Compound	System	Theory	Remark	Mo 3d5/2 BE (vs. EF, one-point calibration to experiment) [eV]	ΔBE(Mo 3d5/2) vs. the substrate peak [eV]
p(2×1)-O/Mo(110) (0.5 ML, threefold hollow)	surface Mo atom (bonded to O and 10 Mo, and to C of the adsorbate; 1.1 Å below the adsorbate-free surface's top heavy atom) beside intact adsorbed CF2, θ = 0.89 nm⁻²	PBEsol ΔSCF on r2SCAN+rVV10 geometries	its lab check passed, but had no case like this	227.93	0.03